First-principles data

We ran HISS on nitrogen on the oxygen site near the interface of a-SiO2 on a-InGaZnO4 (1.3 Å deep in a-InGaZnO4, measured from interface 1) (remark: one site in one model; shallow levels aren't counted; includes a wider rearrangement of the stack; a lower state of another sort isn't counted; its depth differs with its charge) and found that its stable charge with the Fermi level at the VBM of amorphous InGaZnO4 is 7 e and its stable charge with the Fermi level at the CBM of amorphous InGaZnO4 is -1 e.